{"compound": "rhombohedral PbSiBi2", "space_group": "R3m", "method": "DFT (PBEsol)", "lattice parameter along the a axis [angstrom]": 4.888, "length of lattice vector c [angstrom]": 19.60, "mass density [g/cc]": 8.022, "nearest-neighbor distance averaged over all atoms [angstrom]": 2.866}
{"compound": "NiAuMg2", "space_group": "P4/mmm", "system": "-0.5% biaxial strain in the (110) plane", "method": "DFT (PBE)", "lattice parameter along the a axis [angstrom]": 4.429, "length of lattice vector c [angstrom]": 3.299, "mass density [g/cc]": 7.807, "nearest-neighbor distance averaged over all atoms [angstrom]": 2.761, "minimum distance from Mg to its nearest neighbors [angstrom]": 2.761, "maximum distance from Mg to its first-shell neighbors [angstrom]": 3.299}